Computed values

monoclinic HfO2, F replacing O paired with Mg replacing Hf, charge 0, spin 1/2, on the O site with 3 Hf at a mean 2.08 Å, about C1 symmetry, nucleus: O with 2 Hf at 2.00 to 2.01 Å and 1 Mg at 2.13 Å, 2.72 Å from the atom with the most spin by HSE06 (remark: this charge is never the stable one) => net p spin on the atom (in its PAW sphere) 0.031 electrons
wurtzite AlN (P63mc), Ru on Al's site, charge 0, spin 1/2, about C1 symmetry, nucleus: N with 3 Al at 1.84 to 1.88 Å and 1 Ru at 2.02 Å, 2.02 Å from the atom with the most spin, the lower in isotropic coupling's size of 2 such by HSE06 => net p spin on the atom (in its PAW sphere) 0.031 electrons